Bi₄Sb₄Se₇STe₄, nanosheet; WC (remark: doubtful: it includes the strain energy of another functional's geometry); alloy formation energy referenced to the corresponding BiSbSe₂Te and BiSbS₂Te sheets: 0.588 meV/atom
AlScO₃ in C2/m, #12; PBE (remark: doubtful); hole effective mass mh* harmonically averaged over directions: 2.274 m_e